DFT results

- α-cristobalite silicon dioxide: PBE energy difference ΔE with respect to the P6422 phase -9.91 meV/atom